Simulation summary

Task: estimate the HSE06 hybrid DFT result for Na2CdSnS4 [I-4, no. 82].
Answer: calculated energy band gap 3.01 eV

Q: What does r2SCAN meta-GGA give for Al5PSb4 [I-4]?
A: The hole effective mass m_h* harmonically averaged over directions is 0.242 m0.

Q: What does B1WC give for ordered AlAs0.75Sb0.25 [P3m1, no. 156]?
A: The calculated direct band gap is 1.406 eV.

Task: estimate the PET-OMat-S (machine-learned potential) result for InSeS [P21/c].
Answer: bulk modulus 25 GPa

Task: estimate the MS-B86bl result for Pd3AlGa2O6 [C2/m].
Answer: heat of formation -1.42 eV atom⁻¹

Task: estimate the r2SCAN meta-GGA result for TiPt5P [P4/mmm, no. 123] (+2.25% shear strain between [110] and [001]).
Answer: calculated energy band gap 0.00 eV

Task: estimate the r2SCAN meta-GGA result for Ag2MgGeSe2Te2 [C2, no. 5].
Answer: mean atomic volume 28.8 Å³ per atom

Task: estimate the r2SCAN meta-GGA result for ordered Hf1.5Ti0.5CSi [P3m1, no. 156].
Answer: mean atomic volume 14.8 Å³ per atom

Task: estimate the DFT (PBEsol) result for LaAuZn2Ga [I-4m2, no. 119].
Answer: lattice parameter a 4.317 Å, c 10.49 Å, mass density 9.116 g/cm³ and mean distance to the closest neighbouring atom 2.657 Å

Q: What does r2SCAN+SOC give for Zr2MgIn [I4/mmm, no. 139]?
A: The mean atomic volume is 21.8 Å³ per atom.

Q: What does r2SCAN meta-GGA give for InAl4N2P3 [R3m, no. 160] (+3% biaxial strain in the (10-10) plane, other dimensions held)?
A: The energy difference ΔE with respect to the unstrained lattice is 23.65 meV per atom and the average in-plane normal stress (+ tensile, − compressive) is 6.783 GPa.

Q: What does WC give for Ba3SrO3 [R3m, no. 160] (remark: doubtful: it includes the strain energy of another functional's geometry)?
A: The ΔH_mix relative to Ba4O3 (P-43m) and Sr4O3 (P-43m) is 5.275 meV per atom.

Task: estimate the DFT-LDA result for GaAl3N3As [P3m1] (-1.6% biaxial strain in the (0001) plane).
Answer: mean atomic volume 12.7 Å³ per atom

As measured, unstrained YCuO2 (phase not stated) has an optical gap of 3.5 eV.
Task: estimate the QSGW result for 2H-YCuO2 (+1% biaxial strain in the (0001) plane).
Answer: calculated energy band gap 5.19 eV

Task: estimate the DD-RSH-CAM result for Sr2ScAgF8 [I4/mmm, no. 139].
Answer: calculated direct band gap 8.902 eV

Task: estimate the B3LYP result for Cd2ZnTe3 [P3m1, no. 156] (+1% biaxial strain in the (0001) plane, other dimensions held).
Answer: calculated energy band gap 1.67 eV

Q: What does HISS give for strontium metatantalate [Pbam, no. 55]?
A: The highest zone-center phonon frequency of the computed cell is 910.3 1/cm.

Q: What does r2SCAN meta-GGA give for ordered MgGe0.5Si0.5N2 [I-4, no. 82] (remark: without LO-TO splitting)?
A: The highest-frequency Γ mode without LO–TO splitting is 827 1/cm.

Task: estimate the r2SCAN+rVV10 result for AlSiSe [R-3m] (remark: without LO-TO splitting).
Answer: highest-frequency Γ mode without LO–TO splitting 504 1/cm

Task: estimate the DFT (PBEsol) result for Ti2VAu [P42/mmc].
Answer: heat of formation -0.31 eV atom⁻¹

Q: What does DFT (PBEsol) give for KCs2BP2 [I4/mmm] (remark: without LO-TO splitting)?
A: The highest-frequency Γ mode without LO–TO splitting is 1107 1/cm.

Task: estimate the r2SCAN+rVV10 result for ordered In0.5Ga0.5Te [P3m1, no. 156].
Answer: lattice parameter a 4.184 Å, c 17.39 Å, mass density 5.538 g/cm³ and mean distance to the closest neighbouring atom 2.683 Å

Task: estimate the WC result for Hf3RuCN3 [Pm-3m].
Answer: DOS within ~0.2 eV of E_F 0.407 states/eV per atom

Task: estimate the DFT (PBEsol) result for Li2CaZnSb2 [P-4m2, no. 115].
Answer: lowest zone-center optical phonon frequency (negative if imaginary) 52.62 1/cm

Q: What does r2SCAN meta-GGA give for Rb2CdF2Cl2 [I4/mmm]?
A: The static relative permittivity is 6.2.

Q: What does HSE06 hybrid DFT give for Pb2CuAuO4 [P4/mmm, no. 123]?
A: The DOS within ~0.2 eV of E_F is 0.275 states/eV per atom.

Task: estimate the r2SCAN meta-GGA result for Rb4Br2IClF4 [Amm2, no. 38] (on the lattice of Cs4Br2IClF4) (remark: without LO-TO splitting).
Answer: highest-frequency Γ mode without LO–TO splitting 343 1/cm

Q: What does DFT (PBEsol) give for RbZnLuBr6 [P312, no. 149]?
A: The heat of formation is -1.62 eV atom⁻¹.

Q: What does SevenNet-l3i5+D3(BJ) (machine-learned potential) give for Cd2HfO4 [C2/m, no. 12]?
A: The Voigt–Reuss–Hill shear modulus is 31.93 GPa, the modulus of elasticity (Hill average) is 85.62 GPa, the polycrystalline Poisson's ratio ν (Hill average) is 0.341, the aggregate compressional wave velocity V_P is 4.027 km s⁻¹, the S-wave velocity of the polycrystalline material is 1.980 km s⁻¹ and the Debye temperature from elastic constants is 277.2 K.

Q: What does r2SCAN meta-GGA give for ScRhAu2 [P4/mmm, no. 123]?
A: The heat of formation is -0.74 eV atom⁻¹.

Task: estimate the optPBE-vdW result for Bi2STeBr2 [P3m1, no. 156] (remark: without LO-TO splitting).
Answer: highest-frequency Γ mode without LO–TO splitting 229 1/cm

Experimentally, unstrained Ta2O5 (phase not stated) has a band gap of 3.85 eV (crystalline).
Task: estimate the GAM result for tantala [Pmmn, no. 59] (-1.5% uniaxial strain along [010]).
Answer: calculated energy band gap 2.95 eV